KBiO2(100) slab (space group C2/c), film thickness 6.4 Å; TPSS (remark: doubtful: it includes the strain energy of another functional's geometry); surface energy 0.4 J/m²
Ti6C3O2(110) slab (space group C2/m), film thickness 8.7 Å; TM (remark: doubtful: it includes the strain energy of another functional's geometry); surface energy 3.1 J/m²